Computed values

- Ba3CdTi2O8 in P-3m1: r²SCAN VB1–VB2 splitting 0.00 eV
- Na2U2O5F2 in I4/mmm: r²SCAN+U effective mass of conduction electrons within the a–b plane 6.1 m_0
- Ba3SrN2F2 in Cm: r²SCAN bulk modulus K 52 GPa
- CaNiAl in Pnma: r²SCAN R(450 nm) 61 %, R(550 nm) 60 %, R(633 nm) 58 %, R(650 nm) 59 %
- K2Cr3Cl2F6 in P21/c: r²SCAN+U shifted to the HSE06 gap RI at 589 nm (10° from the c axis) 1.55, refractive index nb at 589 nm 1.58, index of refraction at 589 nm approximately perpendicular to the bc-plane 1.62
- Cs3PuNb2O8 in P-3m1: r²SCAN theoretical band-gap energy 1.18 eV
- Ba6AmCl2F12 in P-6: r²SCAN mean atomic volume 19.0 Å3/atom
- indium sulfide in C2/m: r²SCAN+rVV10 avg. Bader charge (In) 1.34 e, avg. Bader charge (S) -0.89 e
- Mg5In in P-62m: r²SCAN theoretical band-gap energy 0.00 eV
- YVF7 in P2_1/c: HSE theoretical band-gap energy 3.35 eV
- Sr2AgGe3 in Fmmm: r²SCAN Fermi-level density of states 0.14 per eV per atom
- TiCrGe in Pnma: r²SCAN mean atomic volume 15.2 Å3/atom
- MgMnGe2O6 in P2_1/c: r²SCAN+U magnetization M 0.00 μB per atom
- BaMg2Ag2 in I4/mmm: r²SCAN bulk modulus K 38 GPa
- Sr2MgSnO5 in Cmc2_1: r²SCAN me* 0.37 m_0
- LuCoSi in Pnma: r²SCAN volume dependence of the magnetic moment, ∂ln m/∂ln V 4.39, modulus of hydrostatic compression 121 GPa
- La4Sb2N2S in C2/m: r²SCAN+rVV10 average Bader volume of La 23.2 Å³, average Bader volume of Sb 45.4 Å³, average Bader volume of N 17.0 Å³, average Bader volume of S 26.7 Å³
- Na2Cd(PO4)F in Pnma: r²SCAN mean atomic volume 12.5 Å3/atom
- NaAgPb2Br6 in R3: r²SCAN+rVV10 average Bader volume of Na 9.4 Å³, average Bader volume of Ag 20.4 Å³, average Bader volume of Pb 25.9 Å³, average Bader volume of Br 38.7 Å³
- Cs2GaH3P4O14 in P2_1/c: HSE theoretical band-gap energy 7.09 eV
- Rb2Ni2PtS4 in Fmmm: HSE theoretical direct gap Eg^dir 2.37 eV, theoretical fundamental gap including spin–orbit effects 2.19 eV, theoretical direct gap Eg,dir with spin-orbit coupling included 2.31 eV
- C17H14CoN2O4 in P-1: r²SCAN+rVV10 energy separation between the spin-up and spin-down valence band maxima 0.52 eV, conduction band edge splitting ΔEc between spin channels 0.04 eV
- Na2CaSbH in P4/mmm: r²SCAN nearest-neighbour Na–H distance 2.32 Å, nearest-neighbour Ca–H distance 2.51 Å, nearest-neighbour Ca–Sb distance 3.28 Å
- Li3DyHo2Te6 in C2/m: r²SCAN+rVV10 electron density-of-states effective mass 1.1 m_0, conduction-band effective DOS at 300 K 2.8e+19 per cm³, ΔE to next CB 0.40 eV, mh 0.59 m_0, mh* (DOS) 1.8 m_0, 300 K effective density of valence-band states NV 6e+19 per cm³
- VMnNiPt in Pmmm: r²SCAN Mn NQCC (absolute value) 12.3 MHz, highest Mn NQR frequency 3.66 MHz, main component Vzz of the EFG tensor at Ni -0.74 ×10²¹ V/m², (Vxx − Vyy)/Vzz at the Ni site 0.94, Ni NQCC (absolute value) 2.91 MHz, highest Ni NQR frequency 1.66 MHz
- Rb2YBiS4 in P2/m: r²SCAN+rVV10 hole effective mass along the a axis 0.33 m_0, m*h,b 2.2 m_0, hole effective mass mh* normal to the (001) plane 3.6 m_0
- La3AgO in Pnma: r²SCAN+rVV10 average Bader volume of La 26.6 Å³, average Bader volume of Ag 33.8 Å³, average Bader volume of O 13.4 Å³
- BaZn2(AsO4)2 in R-3: r²SCAN me* 0.40 m_0
- Y4AuCSb in Cmcm: r²SCAN unscreened plasma frequency 1.33 eV, square root of the mean-square Fermi velocity 2.58 ×10⁵ m/s, figure of merit ρ0λ 77.3 ×10⁻¹⁶ Ω m², ħω_p,min 1.21 eV, maximum plasma energy ħω_p 1.44 eV, ρλ product along the best axis 64.9 ×10⁻¹⁶ Ω m²
- MoPd2Pt3 in Cmmm: r²SCAN nearest-neighbour Mo–Pd distance 2.72 Å, nearest-neighbour Pd–Pt distance 2.73 Å, first-neighbor distance r(Pt–Pt) 2.74 Å
- Sc5CdZn4 in P4/mmm: r²SCAN mean atomic volume 19.1 Å3/atom
- RbK2US4 in P2/m: r²SCAN+rVV10 magnitude of the U spin magnetic moment with spin-orbit coupling 1.06 μ_B